Simulation summary

We ran r2SCAN on HfTiW2C4 (No. 164) and found that its net magnetization is 0.0 μB/atom.
We ran PBEsol on hafnium nitride (No. 194) and found that its mass density is 13.76 g/cm³, its ΔE vs. competing phases is 137 meV/atom and its N(E_F) is 0.17 per eV per atom. When HfN (Fm-3m) is measured, the density is 13840 kg/m³.
When the (001) surface of Tl11CuPa4F32 (Cm) is calculated with r2SCAN, the surface energy is 0.2 J/m².
When Mn2Ti2F15 (No. 4) is calculated with r2SCAN+U+rVV10 (remark: the magnetic order is undecided), the highest magnetic moment on any atom is 3.26 μ_B, the net magnetization is 0.32 T and the energy change from FM to the most stable non-FM ordering is 0.0 meV per magnetic atom.
We ran r2SCAN on MnNi2Sn2 (P-3m1) and found that its bulk modulus is 117 GPa.
When Y3BiO6 (No. 206) is calculated with r2SCAN, the calculated E_gap is 2.8 eV.
We ran r2SCAN+rVV10 on FrCdAs (P4/nmm) and found that its bulk modulus is 25 GPa.
When Rb2Si4O9 (No. 157) is calculated with r2SCAN+rVV10, the formation energy is -2.8 eV atom⁻¹. In the lab, Rb2Si4O9 (phase not stated) shows a formation enthalpy of -980.8 kcal/mol (single crystal, 298 K).
We ran r2SCAN+rVV10 on C7N2S2F5 (C2/c) and found that its bulk modulus is 15 GPa.
When KBaCa3Co8GaGe7 (No. 107) is calculated with HSE06, the calculated E_gap is 0.0 eV.
We ran the study of a defect (r2SCAN, against HSE06's band edges) on interstitial H in HgBe4Te5 (I-4m2) and found that its ΔE_f of the defect at midgap under optimal growth conditions for its formation is 1.66 eV.
When SrCuGa (No. 62) is calculated with r2SCAN, the shear elastic modulus is 18 GPa and the tensile modulus is 49 GPa.
We ran r2SCAN on La7YBi7IO32 (P1) and found that its mass density is 7.46 g/cm³, its ΔE vs. competing phases is 44 meV/atom and its cohesive energy per atom is 5.02 eV atom⁻¹.
We ran r2SCAN+rVV10 on Cs12Ag5CuSnTa5Te20Se4 (F222) and found that its mass density is 5.40 g/cm³, its ΔE vs. competing phases is 33 meV/atom, its cohesive energy per atom is 3.62 eV atom⁻¹ and its N(E_F) is 0.00 per eV per atom.
When hafnium digermanide (No. 180) is calculated with PBEsol, the calculated E_gap is 0.0 eV. In the lab, HfGe2 (Cmcm) shows a band gap of 0 eV (a metal, no gap).
We ran r2SCAN on BaPbAl4O2(BO3)4 (No. 2) and found that its shear elastic modulus is 28 GPa and its tensile modulus is 71 GPa.